| formula | space group | system | theory | net moment [μB per atom] | measured |
|---|---|---|---|---|---|
| YCo2NiB | P4/mmm | same cell size and shape as YRh2NiB | DFT (PBEsol) | 0.0 | - |
| CaTiCu2 | P4/mmm | - | MS2 | 0.1 | - |
| MgTi2Pd3 | P4/mmm | same cell size and shape as MgSc2Pd3 | DFT (PBEsol) | 0.2 | - |
| MnPt3 | Pm-3m | same cell size and shape as MnFe3 | DFT-LDA | 0.0 | unstrained MnPt3 (Cu3Au type, Pm-3m): saturation moment per atom = 1.01 μB (0 K, ordered state) |